According to r²SCAN, LaNi3ZnAl (P2/m) has a Zn quadrupolar coupling constant C_Q (absolute value) of 17.6 MHz, a highest zero-field quadrupole resonance frequency of the Zn nuclei of 5.26 MHz, an electric field gradient V_zz at Al of 2.33 ×10²¹ V/m², an Al-site field-gradient asymmetry parameter of 0.30, an Al quadrupolar coupling constant C_Q (absolute value) of 8.27 MHz and a highest zero-field quadrupole resonance frequency of the Al nuclei of 2.44 MHz.